formula & space group & system & theory & remark & result \\
\hline
C-site vacancy in the interface region of Al$_{2}$O$_{3}$ on a 4H-SiC(0001) substrate & - & Al$_{2}$O$_{3}$ on silicon-face (0001) 4H-SiC, site in the SiC 1.4 Å away from interface 1, with 4 nearest-neighbour Si & HISS & one site in one model; a metastable level in HSE06; the same calculation in HSE06 missed its lab check & transition level above valence band of 4H-SiC (0/-1) 3.59 eV; transition level above valence band of 4H-SiC (-1/-2) 3.10 eV \\
SiHCl$_{2}$(a) → SiCl$_{2}$(a) + H(a) on the Rh(100) facet & - & - & harmonic transition-state theory on r²SCAN+rVV10//rev-vdW-DF2 & the same calculation in rev-vdW-DF2 missed its lab check on barriers; the saddle is mainly another motion than the bond's breaking & log10 of the forward rate constant in s⁻¹ (200 °C) 10.8; log10 of the forward rate constant in s⁻¹ (300 °C) 11.1; log10 of the forward rate constant in s⁻¹ (400 °C) 11.3; log10 of the backward rate constant in s⁻¹ (300 °C, per site at unit coverages) 3.5 \\
ZnSe (zinc selenide) & - & vacancy–vacancy complex (V$_{Se}$–V$_{Se}$), most stable geometry for each charge state & HSE06 & not checked against measurements & transition level above the valence band top at a hydrostatic volume change of +1.5% (+2/0) 1.631 eV; transition level above the valence band top at -2% biaxial strain in the (001) plane in the most favourable orientation (+2/0) 1.408 eV; transition level above the valence band top at +2% biaxial strain in the (001) plane in the most favourable orientation (+2/0) 1.563 eV; transition level above the valence band top at -1% strain under uniaxial stress along [110] in the most favourable orientation (+2/0) 1.489 eV; transition level above the valence band top at +1% strain under uniaxial stress along [110] in the most favourable orientation (+2/0) 1.547 eV \\
the product complex of the gas-phase ligand exchange GeH4 + AlI3 → GeH3I + AlHI2 & - & singlet & ωB97X-D3(BJ) & - & entropy at 298 K and 1 bar relative to the separated reactants -122.5 J/(mol K); total Hirshfeld charge on the first reactant's atoms 0.07 e \\
amorphous gallium-zinc oxide (1:2 Ga:Zn) & - & O atom (bonded to 1 Ga and 3 Zn; to 1 Ga and 2 Zn without the defect; 3.36 Å from the defect) at an O vacancy holding one H (charge -1; as H on metal; the missing O was bonded to 1 Ga and 3 Zn; nearest metals Ga at 1.8 Å, Zn at 2.1 Å, Zn at 2.2 Å, Zn at 2.8 Å and Zn at 3.2 Å) & r2SCAN & such values missed their lab check; a learned potential made the glass; metals trap two of the electrons, and in HSE06 such forms are almost never as stable as charge +1 & quadrupole coupling C_Q of ¹⁷O 4.37 MHz; field-gradient asymmetry η 0.61 \\
SiGe (F-43m) with Be on 1.56% of the Si sites (3.7×10²⁰ cm⁻³) & - & ordered alloy, periodic array of neutral dopants, at the undoped r2SCAN lattice, no spin-orbit coupling & TASK on r²SCAN geometries & not checked against measurements & band velocity relative to the undoped band's (corrected for the array's band folding, at the Fermi surface) 0.96; spectral weight kept by the unfolded band (at the Fermi surface) 75 %; share of the band on Be (at the Fermi surface) 3.3 %; share of the band on the replaced atom before doping (at the Fermi surface) 0.6 % \\
β-Si$_{3}$N$_{4}$(0001) with a mixed termination of 6.0 NH and 6.0 F per nm² & - & etch step (*N)SiF3 + HF(g) → *NH + SiF4(g) (HF breaking the last Si-N back bond; once the site has reacted with 2 HF), simulation box with 1.50 nm² in-plane area & HSE06-D3(BJ)//r²SCAN+rVV10 & not checked against measurements & adsorption energy before reaction (negative if bound) -0.29 eV; reaction energy (from the separated reactants to the separated products) -0.72 eV; reaction energy (from the separated reactants to the adsorbed products, before desorption) -0.99 eV; desorption energy of the gaseous product 0.27 eV \\
Si & - & Au–Na complex (Au$_{Si}$–Na$_{i}$), charge +1, spin 1/2, about Cs symmetry, nucleus: Si with 4 Si at 2.35 to 2.47 Å and 1 Na at 2.77 Å, 4.46 Å from the atom with the most spin, mean of 2 alike & PBEsol on HSE06 geometries & the ground state is unsure; the isotropic part lacks core polarization & isotropic ²⁹Si hyperfine coupling a -7.38 MHz; axial ²⁹Si hyperfine coupling b (A∥ = a + 2b) -2.33 MHz \\
restructured amorphous SiO$_{2}$ surface bearing free OH groups following uptake of 2.8 HF per nm² & - & periodic surface cell, 1.45 nm² in area & rev-vdW-DF2//r²SCAN+rVV10 & a rebuilt layer, which a real surface needn't reach; one patch of a glass that a learned potential made & shift of the vacuum level from the unmodified surface (against the potential deep in the slab) 0.37 eV \\
gaseous Co(CO)2(NO)(NCMe) & - & name: (acetonitrile)dicarbonyl(nitrosyl)cobalt & PBE0-D3(BJ)//ωB97X-D3(BJ) & not checked against measurements; the ion may have a lower form & adiabatic electron affinity (the anion is in loosely held pieces) 1.26 eV \\
clean TiN(100) & - & Si atom (in SiH3; bonded to 3 H, and to 2 Ti of the surface) of the adsorbed product of the step SiH3(NiPr2) → SiH3* + NiPr2*, adsorbate coverage of 0.86 per nm² & r²SCAN ΔSCF on r²SCAN+rVV10 geometries & its lab check passed, but had no case like this; the product may have lower forms & core-level Si 2p3/2 binding energy (from the Fermi level, calibrated to one measured line) 99.85 eV \\
Cu-Al compound CuAl$_{2}$ & I4/mcm & freestanding 1.1-nm-thick (100)-oriented thin film, ordered nitrogen adsorption at 3.5 atoms/nm² on the upper face of a slab of 11 atomic planes, each side ending in Al initially 1.09 Å from the Al plane beneath & RPBE on rescaled r²SCAN geometries & this method missed its lab check on elements' work functions; partly reconstructed from the ideal cut & work function (mean of the top and bottom faces) 4.02 eV \\
dissociation of adsorbed SiHF$_{2}$ into adsorbed SiF$_{2}$ and adsorbed H on the Si-terminated (021) surface of ZrSi$_{2}$ (c < a < b setting) & - & - & harmonic transition-state theory on optB88-vdW//rev-vdW-DF2 & the same calculation in rev-vdW-DF2 missed its lab check on barriers & log10 of the forward rate constant in s⁻¹ (200 °C) 6.4; log10 of the forward rate constant in s⁻¹ (300 °C) 7.5; log10 of the forward rate constant in s⁻¹ (400 °C) 8.3; log10 of the backward rate constant in s⁻¹ (300 °C, per site at unit coverages) 4.4 \\
Al$_{2}$O$_{3}$ on gallium-terminated (001) GaSb & - & Ga atom (bonded to 2 O at 1.95 Å and 1 Sb at 2.61 Å; 0.4 Å into the GaSb from the interface) in a stack & HSE06 ΔSCF & atoms' shifts narrowly missed their lab check; one small model of the interface & core-level Ga 2p binding-energy shift (relative to the mean line inside the GaSb) 0.88 eV \\
beta-Ga2O3 & C2/m & Ca on Ga's site next to Si on Ga's site, charge +1, spin 1/2, on the Ga site with 4 O at a mean 1.84 Å and the Ga site with 6 O at a mean 2.00 Å, about C1 symmetry & HSE06 & - & net spin on all the Ca atoms 0.00 electrons; net spin on all the Ga atoms -0.01 electrons; net spin on all the O atoms 1.02 electrons; net spin on all the Si atoms 0.00 electrons \\
amorphous indium-zinc oxide (1:5 In:Zn) & - & Zn atom (neighbours O at 1.98, 1.98 and 2.00 Å; H at 1.69 Å; nearest metal Zn at 2.92 Å; 1.69 Å from the defect) at an O vacancy holding two H (charge +2; as one H on metal and a hydroxyl; the missing O was bonded to 2 In and 2 Zn; nearest metals Zn at 1.9 Å, Zn at 1.9 Å, In at 2.6 Å, In at 2.9 Å and Zn at 3.3 Å) & r²SCAN ΔSCF & not checked against measurements; a learned potential made the glass; without the cell's charged background, about 0.2 eV higher per unit of positive charge & core-level Zn 2p binding-energy shift (relative to its element's mean in the defect-free film) 0.14 eV \\
SiC & P63mc & C on Si's site at the Si core of the basal 30° Shockley partial, 4H polytype, Burgers vector 1/3⟨1-100⟩, line along ⟨11-20⟩, glide plane (0001), core structure: glide set, with its core atoms paired along the line, one defect per 12.3 Å of line & r2SCAN & - & distance from C to its nearest atom (in the bulk, charge 0) 1.67 Å; Löwdin charge of C (in the bulk, charge 0) 0.11 e; relaxation volume (in the bulk, charge 0) -9.8 Å³ \\
CH$_{3}$CH(CH$_{3}$)OH adsorbed on the Pt (111) facet & - & - & RPBE//rev-vdW-DF2 & the same calculation in rev-vdW-DF2 missed its lab check & adsorption energy (negative if bound) 0.12 eV; formation energy (against CH4(g), H2O(g) and H2(g)) 2.71 eV \\
free-standing (001) slab of monoclinic (P21/c) HfO$_{2}$ with 6 cation layers & - & 2×1 lateral cell (53 Å²), no adsorbates, 1 substitutional Ca at Hf sites and 1 V_O, dopants in the subsurface cation layer & r²SCAN+rVV10 & not checked against measurements; includes a lasting rearrangement of the host; includes a move of the O vacancy to the surface; the k-mesh can miss a band edge & ionisation energy (face near the dopants) 7.19 eV; ionisation energy (far face) 7.42 eV; electron affinity (face near the dopants) 3.01 eV; electron affinity (far face) 3.24 eV; calculated band gap (counting any surface states) 4.2 eV \\
clean Mo(110) & - & band of the symmetric Mo-C stretch of C bonded to Co, three Mo and O (mixed with the skeletal bend at C bonded to Co, three Mo and O; one mode per cell) at the reacting site after the step CoCp(CO)2 → Co(C5H5)(CO)* + CO*, computational cell 1.1 nm² in area & rev-vdW-DF2 & the product may have lower forms & mean length of the stretching bonds 2.194 Å \\
BP & F-43m & Tl on B's site at the coherent twin boundary on (111), a rotation twin, charge 0, relative to its site in the bulk & HSE06 on r²SCAN geometries (VASP) & not checked against measurements & site energy (1.0 Å from the fault's middle towards the anion face, in hexagonal stacking) -0.224 eV; site energy (1.6 Å from the fault's middle towards the cation face, in cubic stacking) -0.133 eV \\
wurtzite GaN & P63mc & Cd on Ga's site next to Si on Ga's site, charge 0, atom: Si with 4 N at 1.73 to 1.79 Å, part of the defect & PBEsol ΔSCF on r²SCAN geometries & such values missed their lab check; the frozen core may make Si's shifts 10 to 20% too large & core-level Si 2p binding-energy shift (relative to Si on Ga's site at charge +1) -0.53 eV \\
clean Ta(110) & - & Cl atom (in Cl3Ta; bonded to Ta, and to 3 Ta of the surface; one of 2 alike) of reacted TaCl5 (split into Cl3Ta (on Ta) and 2 × Cl (on Ta)), adsorbate coverage of 0.81 per nm² & r²SCAN ΔSCF on r²SCAN+rVV10 geometries & not checked against measurements; other products may be lower & core-level Cl 2p3/2 binding-energy shift (relative to Cl bonded to Ta in gaseous TaCl5, a mean over 5 such atoms, after adding the adsorbate-free surface's work function) -0.87 eV; initial-state part of the Cl 2p3/2 shift (relative to Cl bonded to Ta in gaseous TaCl5, a mean over 5 such atoms, after adding the adsorbate-free surface's work function) 1.70 eV; final-state (screening) part of the Cl 2p3/2 shift (relative to Cl bonded to Ta in gaseous TaCl5, a mean over 5 such atoms, after adding the adsorbate-free surface's work function) -2.57 eV \\
bulk MgCl2 & R-3m & etch reaction MgCl2(s) + PF3(g) → MgCl2(PF3)(g) & r²SCAN+rVV10 & - & overall reaction energy per atom removed 2.33 eV \\